Calculated properties

| Compound | Symmetry | Case | Method | Remark | Result |
|---|---|---|---|---|---|
| Te-substituted Pca2₁ ZrO2, 3.12% of cation sites | - | stress-free, one quasi-random Zr31TeO64 cell, uniform polarization reversal through the tetragonal structure | HSE06 on r2SCAN+rVV10 geometries | - | calculated E_gap (at the transition state) 4.54 eV |
| amorphous phase of In-Ga-Zn-O with 2:1:2 cation stoichiometry | - | O atom (bonded to 2 In and 1 Ga; 3.56 Å from the defect) at an O vacancy (charge +2; the missing O was bonded to 2 In, 1 Ga and 1 Zn; nearest metals Ga at 2.1 Å, Zn at 2.4 Å, In at 2.4 Å, In at 2.6 Å and Ga at 3.2 Å) | LAK on r2SCAN geometries | such values missed their lab check; a learned potential made the glass | nuclear quadrupole coupling constant C_Q of ¹⁷O 5.79 MHz |
| thermal ALD of Ru on Ru(10-11) from Ru(trimethylenemethane)(CO)3, followed by HCOOH | - | doses: 10 Pa for 2 s then 100 Pa for 10 s, with 5 s purges, tmm: trimethylenemethane | a mean-field microkinetic model on RPBE//rev-vdW-DF2 (worse than guessing on published processes) | this model missed its lab check; the model has no sink for the precursor's carbon, so any that stays limits growth; no growth of Ru, with solid C favoured; that may be false, as this functional puts deposition too far uphill; not yet steady | net number of Ru atoms deposited per unit area per cycle at 200 °C 0.00 atoms/nm² |
| yttrium gold silicide YAu2Si2 | I4/mmm | - | r2SCAN with spin–orbit coupling + Boltzmann transport | the same calculation in r2SCAN missed its lab check | ρ_ph along the a axis at 295 K 21.0 μΩ-cm; ρ_ph along the c axis at 295 K 19.8 μΩ-cm; direction-averaged phonon-limited resistivity at 295 K 20.6 μΩ-cm |
| t-Hf0.5Zr0.5O2 (110) slab in vacuum (P42/nmc, 6 cation layers) | - | indexed on a 3.6 × 3.6 × 5.2 Å cell, Hf and Zr in alternate planes, 2×1 cell, bare, held to its symmetry | HSE06 on r2SCAN+rVV10 geometries | not checked against measurements; keeps its phase only while its symmetry is held; the k-mesh can miss a band edge | electron affinity from the bulk CBM, averaged over both surfaces 2.95 eV |
| amorphous In2O3 | - | mean spectrum of 8 random O atoms, defect-free, quenched sample 4, 1 eV broadening, energy scale calibrated to ZnO's measured peak | LAK with a full core hole on r2SCAN geometries | such values missed their lab check; a learned potential made the glass | oxygen K-edge photoabsorption onset (defined by σ reaching 0.25 Mb) 531.59 eV; O K-edge XAS intensity-weighted average energy (IWAE, 528–548 eV) 538.22 eV; X-ray absorption peak energy E_p (O K edge, 1st of 2 peaks) 533.5 eV; O K-edge photoabsorption peak location (no. 2 of 2) 538.0 eV |
| threefold-coordinated Si atom bonded to two Si and one O, close to the interface of HfO2/SiO2 on Si(001) | - | 0.5 Å into the Si from interface 4, the lower (001) face of Si against SiO2, total charge 0, reaction: Si-H + H2O → Si-OH + H2 | r2SCAN meta-GGA | one path at one site in one model; more than one step, with one saddle converged; the products have a lower arrangement; only H's modes are counted; not checked against measurements | zero-point energy correction to the forward activation energy, with hydrogen -0.148 eV; forward-barrier shift from zero-point motion with deuterium -0.105 eV; ZPE correction to the reverse activation energy (H) -0.026 eV; ΔE_ZPE,rev (D) -0.018 eV; ΔZPE of reaction for H -0.122 eV; zero-point energy contribution to ΔE of reaction, with deuterium -0.087 eV |
| beta-Si3N4 | - | O-vacancy pair (O_N–Va_N), charge +1, spin 1/2, on the N site with 3 Si at a mean 1.73 Å and the N site with 3 Si at a mean 1.74 Å, about Cs symmetry, nucleus: N with 3 Si at 1.75 to 1.77 Å, 3.89 Å from the atom with the most spin | r2SCAN on HSE06 geometries | this charge is never the stable one | ¹⁴N quadrupole coupling constant e²qQ/h -2.48 MHz; local spin population from Voronoi analysis 0.001 electrons |
| Pd2Si | P-62m | 0.2 at.% excess Si | r2SCAN + transition-state theory with r2SCAN vibrations | this method missed its lab check on diffusion in compounds; the crystal distorts easily, so it may depend on the cell; a lower path may exist | Arrhenius activation energy of the basal-plane mass-transport diffusion coefficient of Pd (not the tracer coefficient) at 300 °C 1.25 eV; activation volume for Pd diffusion perpendicular to the c axis, net transport rather than tracer 0.50 atomic volumes |
| EtSH adsorbed on hydroxylated anatase TiO2(001), with 4.7 terminal OH per nm² | - | coverage 0.78 per nm², intact | r2SCAN+rVV10 | the real surface's reconstruction is left out | shortest adsorbate–surface S–Ti distance 2.73 Å |
| wurtzite AlN containing 16.7 at.% boron relative to total cations | - | (0001) film at +2% biaxial strain, one quasi-random Al40B8N48 cell | DFT-LDA | the same calculation in r2SCAN+rVV10 missed its lab check | thickness coupling coefficient kt² 11.5 % |
| OH-terminated α-cristobalite SiO2(101), 4.9 single SiOH/nm² | - | reaction O-Hf(OEt)3* → O-HfH(OEt)2* + MeCH=O (β-hydride elimination; following O-H* + Hf(OEt)4 → O-Hf(OEt)3* + EtOH; the grafted Hf is bonded to one O and one OH of the surface), 1.63 nm² cell | rev-vdW-DF2//r2SCAN+rVV10 | not checked against measurements | ΔE_rxn (separated products) 2.68 eV; reaction energy ΔE before by-product desorption, products adsorbed 1.86 eV; product desorption energy 0.82 eV |
| the reaction 2 NiCp2(g) + SiH3CH3(g) → Ni2Si(s) + 4 CpH(g) + 1/2 C2H4(g) | - | - | ωB97M-V with measured sublimation enthalpies and rev-vdW-DF2's formation energy of the solid | this method missed its lab check | ΔH_rxn(298 K) -2.43 eV |
| TaF5 adsorbed on bare C54-TiSi2(001) | - | coverage 0.64 per nm², intact | rev-vdW-DF2 | the thin slab distorts; the surface is metastable, as it has a lower form; at best metastable, as a reacted form is lower in r2SCAN+rVV10 | shortest adsorbate–surface Ta–Si distance 2.63 Å |
| t-ZrO2 (112) slab in vacuum (P42/nmc, 16 cation layers) | - | indexed on a 3.6 × 3.6 × 5.2 Å cell, bare | r2SCAN+rVV10 | not checked against measurements | mean effective coordination number CN_eff for cation plane 1 from the top surface and its counterpart from the bottom surface 5.2; mean effective coordination number CN_eff for cation plane 2 from the top surface and its counterpart from the bottom surface 6.0; mean effective coordination number CN_eff for cation plane 3 from the top surface and its counterpart from the bottom surface 6.8; mean effective coordination number CN_eff for cation plane 4 from the top surface and its counterpart from the bottom surface 6.3; mean effective coordination number CN_eff for cation plane 5 from the top surface and its counterpart from the bottom surface 6.8; mean effective coordination number CN_eff for cation plane 6 from the top surface and its counterpart from the bottom surface 6.6 |
| Al₅W | P6₃22, #182 | chlorine dopant on an aluminum site, the 2d Al site | r2SCAN meta-GGA | - | defect relaxation volume (216-site supercell) 4.9 Å3; shortest defect–W distance 2.63 Å; distance of the Cl defect atom from the centre of its site 0.33 Å |
| indium arsenide InAs | - | Ni-for-In substitution (Ni_In) | r2SCAN+rVV10 with HSE06 band edges | a charge may not be stable; this method missed its lab check | highest stable defect charge state 0.00 e; lowest value of q among the stable charge states -1 e |
| aqueous [In(C2H2O2S)(H2O)4]⁺ | - | distorted octahedral, singlet, ligand bound by 1 carboxyl O and 1 thiol S; ligand, in any protonation state: thioglycolate | B3LYP-D4/C-PCM with no outer waters | - | r(In–O_carboxyl) 2.175 Å; bond length from In to the ligand's thiol S 2.436 Å; shortest In–OH2 bond length 2.240 Å; maximum In–O(water) bond length 2.293 Å |
| reactant complex of the gas-phase reaction NH3 + Si(OH)3(Si(OH)3) → SiH(OH)3 + Si(OH)3(NH2) | - | singlet; second reactant: a molecular model of an oxygen vacancy, which is an Si-Si bond; surface modeled: silica | ωB97M-V//ωB97X-D3(BJ) | not checked against measurements | H − H(separated reactants) at 298 K -40.1 kJ mol⁻¹ |
| sinoite (Si2N2O) | - | N-H pair (N_O–H_i), charge -1, spin 1/2, about Cs symmetry, nucleus: O with 2 Si at 1.62 to 1.63 Å, 3.81 Å from the atom with the most spin, mean of 2 alike | PBEsol on HSE06 geometries | this charge is never the stable one | isotropic hyperfine parameter a for ¹⁷O -16.6 MHz; ¹⁷O dipolar hyperfine coupling T (A∥ = a_iso + 2T) -0.27 MHz; ¹⁷O quadrupolar coupling constant C_Q -5.11 MHz; local spin population from Voronoi analysis 0.005 electrons |
| isolated Ca⁰–Tl⁰ atom pair | - | lowest electronic state found, relative to the separate atoms | scalar-relativistic r2SCAN | not checked against measurements | interaction energy at a separation of 0.7 Å 736.0 eV; interaction energy at a separation of 0.8 Å 444.1 eV; interaction energy at a separation of 0.9 Å 279.4 eV |
| dissociation of adsorbed cyclo[CH2CH2CHCHCH] into adsorbed cyclopentadiene and H on the Si-terminated (10-12) surface of TaSi2 | - | - | harmonic transition-state theory on optB88-vdW//rev-vdW-DF2 | the same calculation in rev-vdW-DF2 missed its lab check on barriers | log10 of the forward rate constant in s⁻¹ at 200 °C 4.3; log10 of the forward rate constant in s⁻¹ at 300 °C 6.0; log10 of the forward rate constant in s⁻¹ at 400 °C 7.1; log₁₀(k_−1/s⁻¹), reverse step, per site with θ = 1 for each reacting adsorbate, T = 300 °C 7.2 |
| Ru self-diffusion along the coincidence interface of Ru(0001) with Si-terminated 3C-SiC(111) | - | matched at 4:3 surface cells, rotated by 30°, SiC strained by 1.4% and 1.4% | r2SCAN meta-GGA | this method missed its lab check; an idealized interface | activation energy for Ru vacancy migration along [2-1-10] 1.63 eV; activation energy for Ru vacancy migration along [01-10] 1.63 eV; Ru self-interstitial E_m ∥ [2-1-10] 1.13 eV; Ru self-interstitial E_m ∥ [01-10] 1.13 eV |
| HfCl4 on Co(0001) with every fcc hollow filled by H | - | coverage 1.19 per nm², intact | r2SCAN+rVV10 | - | adsorption-induced deformation energy of the surface 0.00 eV; adsorbate distortion energy 0.00 eV; interaction energy of the deformed adsorbate and surface -0.47 eV; dispersion component of the adsorption energy from the nonlocal correlation functional -0.38 eV; adsorption ΔZPE 0.01 eV; ω_max of the adsorbate (harmonic) 399 cm-1 |